At the HSE06 level, monoclinic Cu2LaO4 (No. 15) shows a calculated least direct gap of 1.87 eV. According to r2SCAN, Sc4RuZn3 (P4/mmm) has a colour CIELAB (L*) of 73, a colour CIELAB (a*) of 3, a colour CIELAB (b*) of 0.00 and a colour CIELAB (C*) of 3. At the r2SCAN level, KYO2 (P63/mmc) shows a distance to the next valence band of 0.00 eV. According to r2SCAN, WRh2Pt (Ama2) has a unscreened plasma energy of free electrons of 2.93 eV, a least unscreened plasma energy over polarisations of 2.28 eV, a sunlight absorbed by an opaque piece of 37 %, a daylight through a 10 nm film of 9 %, a width of hyperbolic range of 0.00 eV and a mean interband ε2 from 800 to 2500 nm of 48. According to HSE06, trigonal HgMnO6Te (No. 149) has a sizes of the largest moments within atomic spheres (Mn) of 2.64 μB. According to r2SCAN+rVV10, tetragonal Ag2AuI4 (No. 111) has a nearest neighbours (Au–I) of 2.74 Å and a nearest neighbours (Ag–I) of 2.78 Å. According to r2SCAN, YCu2GaSi (I4mm) has an elastic constant (C11) of 205 GPa, an elastic constant (C12) of 48.8 GPa, an elastic constant (C13) of 85.5 GPa, an elastic constant (C33) of 175 GPa, an elastic constant (C44) of 67.7 GPa and an elastic constant (C66) of 55.5 GPa. At the r2SCAN level, tetragonal Al5HfMn2 (No. 139) shows a site moments (Mn) of 2.95 μB.